DFT results

| Crystal | System | Theory | Remark | Segregation energy from the same sort of site in bulk RuAl (negative if bound) at the most stable site [eV] |
|---|---|---|---|---|
| symmetric Σ9 (221)[1-10] tilt boundary with W-for-Ru substitution in RuAl (CsCl prototype) | solute coverage of 1.25 nm⁻² | RPBE | not checked against measurements | -0.98 |